Simulation summary

harmonic transition-state theory on rev-vdW-DF2 gives the reaction (CH3)3CNH2* → (CH3)3CNH* + H* on Mo(110) precovered with 2.3 (EtCp) per nm² (1.75 nm² cell) (remark: this method missed its lab check on clean surfaces' barriers; may be too fast, as any rise to the separated fragments isn't counted) a log10 of the forward rate constant in s⁻¹ at 200 °C of 6.5, a log10 of the forward rate constant in s⁻¹ at 300 °C of 7.5 and a log10 of the forward rate constant in s⁻¹ at 400 °C of 8.3.

r²SCAN predicts that copper in an interstitial position next to an aluminum substitutional on hafnium in baddeleyite-type hafnium oxide (net charge +2 e) has a Bader charge of one O atom 2.8 Å from the defect center (highest of 3 distinct values at that distance) of -1.19 e, a Bader charge on a single O atom at 2.9 Å from the defect centre, the lower of 2 distinct values there of -1.46 e, a Bader charge on a single O atom at 2.9 Å from the defect centre, the higher of 2 distinct values there of -1.18 e, a Bader partial charge q on one hafnium atom lying 3.2 Å from the defect center of 2.65 e, a Bader partial charge q on one hafnium atom lying 3.3 Å from the defect center of 2.67 e and a Bader partial charge q on one hafnium atom lying 3.6 Å from the defect center of 2.66 e.

optB88-vdW//rev-vdW-DF2 gives the reaction SiH3Cl* → SiH2Cl* + H* on Si-terminated PtSi(011) (axes b < a < c) precovered with 3.8 CH3 per nm² (A = 1.58 nm²) (remark: the same calculation in rev-vdW-DF2 missed its lab check on clean surfaces' barriers) a barrier height from the adsorbed reactant to the transition state of 0.31 eV and a reverse barrier height, Eb,rev, from products at infinite separation on the surface of 1.53 eV.

HISS gives an aluminum substitutional on hafnium in ordered Hf0.5Zr0.5O2 (Pc) (M_tot = 1 μ_B at q = 0, M_tot = 0 μ_B at q = -1) (remark: the same atoms are lower as another defect; the host also self-traps holes; such barriers missed their lab check, and real ones can be far lower) a classical activation energy for hole capture at charge -1, from the CC diagram of 0.00 eV and a Marcus hole-capture barrier, q = -1 of 0.00 eV.

r2SCAN with a full core hole predicts that an O atom (neighbours Ga at 1.88 Å (which has 4 O), In at 2.10 Å (6 O), In at 2.25 Å (5 O), Zn at 2.44 Å (5 O); 3.33 Å from the defect) at an O vacancy (charge +2; the missing O was bonded to 3 In and 1 Ga; nearest metals Ga at 2.0 Å, In at 2.3 Å, In at 2.4 Å, In at 2.9 Å and In at 3.5 Å) in amorphous InGaZnO_x (In/Ga/Zn molar ratio 10/1/1) (smeared by 1 eV, energy axis anchored to the peak position measured for ZnO) (remark: such values missed their lab check; a learned potential made the glass; includes a lasting rearrangement of the glass) has an oxygen K-edge photoabsorption onset (defined by σ reaching 0.25 Mb) of 531.75 eV, an O K-edge XAS intensity-weighted average energy (IWAE, 528–548 eV) of 538.16 eV, an energy position of peak 1 of 3 in the O K-edge X-ray absorption near-edge structure of 533.7 eV, an O K-edge XAS peak position (peak 2 of 3) of 535.0 eV and an O K-edge XAS peak energy E_peak (3rd of 3) of 537.4 eV.

rev-vdW-DF2 predicts that Ni(CH2CHCH) adsorbed on Al-terminated NiAl(100) has a minimum bond length from adsorbed-species nickel to surface aluminum of 2.34 Å, a shortest adsorbate-surface Ni-Ni bond length of 2.66 Å, a minimum bond length from adsorbed-species carbon to surface aluminum of 2.01 Å, a r_max(Ni–C), adsorbate-internal bonds of 2.12 Å, a r_max(C–H), adsorbate-internal bonds of 1.11 Å and a d_max(C-C) within the adsorbate of 1.47 Å.

LAK on r2SCAN geometries gives a Ga atom (bonded to 4 O; 3.88 Å from the defect) at interstitial H (charge -1; as a hydroxyl; nearest metals Ga at 2.3 Å, Ga at 2.5 Å, In at 2.6 Å, Ga at 2.6 Å and In at 2.9 Å) in amorphous In-Ga oxide (In:Ga = 1:1) (remark: such values missed their lab check; a learned potential made the glass; metals trap two of the electrons, and in HSE06 such forms are almost never as stable as charge +1; includes a lasting rearrangement of the glass; the sign means little, as η is near 1) a ⁷¹Ga quadrupolar coupling constant C_Q of -12.9 MHz.

r2SCAN on HSE06 geometries predicts that an yttrium substitutional on zirconium next to a lanthanum substitutional on zirconium in zircon (ZrSiO4) (charge 0, spin 1, about C1 symmetry, nucleus: La with 8 O at 2.30 to 2.48 Å, part of the defect, 4.85 Å from the atom with the most spin) (remark: the defect's images may have set the spin's place) has a net spin within the atom's Voronoi cell of 0.019 electrons.

r2SCAN ΔSCF predicts that a metal with a share of the trapped electrons at an O vacancy holding one H (charge -1; with two electrons trapped on metals) in amorphous indium zinc oxide with an atomic In:Zn ratio of 1:1 (remark: not checked against measurements; a learned potential made the glass; without the cell's charged background, about 0.2 eV higher per unit of positive charge; most sites may ionize in a larger cell; most sites are probably less stable than at charge +1) has a Zn 2p core-level shift (CLS) averaged over 7 Zn sites and referenced to the mean Zn binding energy in the defect-free film of 0.10 eV, a lowest shift in Zn 2p core-electron binding energy (ΔCEBE) among 7 zinc sites, measured from the zinc mean in the defect-free film of -0.30 eV and a highest Zn 2p core-level shift among 7 Zn sites, relative to the mean Zn 2p binding energy of the defect-free film of 0.55 eV.

r2SCAN+rVV10 gives the band of the Mo-Cl stretch of Cl bonded to Mo (one mode per cell) at the reacting site after the step MoO2Cl2 → MoOCl2* + O* on clean Al(111) (simulation cell of 1.1 nm²) (remark: the product may have lower forms) an average length of the bonds undergoing the stretching vibration of 2.358 Å, a Cartesian interatomic force constant along the bond of 9.3 eV/Å² and a relative weight of the specified vibration in the band of 74 %.

HISS gives O vacancy with added H near the amorphous HfO2/amorphous Al2O3 interface (z = 0.9 Å into amorphous Al2O3, with z = 0 at interface 1) (remark: one site in one model; a metastable level in HSE06; the passivant doesn't stay bonded at the defect; a nearby site is lower; a lower state of another sort isn't counted; includes a wider rearrangement of the stack; its depth differs with its charge; the same calculation in HSE06 missed its lab check) a thermodynamic charge-state transition energy (+3/+2) measured from the valence band top of amorphous HfO2 of 4.59 eV.

HISS gives amorphous indium zinc oxide (In:Zn = 1:3 in atomic ratio) with interstitial oxygen (remark: a learned potential made the glass; not checked against measurements; it may sooner change its charge at some sites; a lower hop is often missed) a standard deviation over sites of the lowest single-hop barrier (charge -2, the spare oxide ion moves on) of 0.38 eV.